{"compound": "In-doped Σ5 (001) twist grain boundary in fcc Cu", "system": "areal solute density 1/0.64 nm⁻²", "method": "RPBE", "remark": "the same calculation in r2SCAN missed its lab check", "energy change on moving the solute from a substitutional site in bulk Cu to the most stable segregation site [eV]": -0.60}